Computed values

Formula  Space group  Functional  Remark  Heat of formation [eV atom⁻¹]
LaInSi  Pmmm  OFR2  doubtful: it includes the strain energy of another functional's geometry  -0.6
Sr3Mg2As4  C2/m  DFT (r2SCAN)  -  -1.2
Ba4Si2SeS7  P1, #1  DFT (LDA)  doubtful: it includes the strain energy of another functional's geometry  -1.7
Zr3NbC4  Cmmm, #65  DFT-PBEsol  -  -0.9
Ba4MgTe5  R-3m, #166  DFT (LDA)  -  -1.7
RbTaF6 (rubidium hexafluorotantalate)  Fm-3m, #225  PBEsol+D3(BJ)-ATM  -  -3.2
BAl4Sb5  I-4, #82  DFT-PBEsol  -  0.0
La2Pd2Sn  Immm, #71  DFT-PBEsol  -  -0.9
ordered Sn0.5Ge0.125Si0.375  Pmm2, #25  DFT (r2SCAN)  -  0.1
Cd3HgTl4Cl4  I-42m  DFT (LDA)  doubtful: it includes the strain energy of another functional's geometry  -0.5
CsSiO6I  P312, #149  DFT (r2SCAN)  -  -1.5
GaAlAsSb  P3m1, #156  hybrid DFT (HSE06)  doubtful: it includes the strain energy of another functional's geometry  -0.4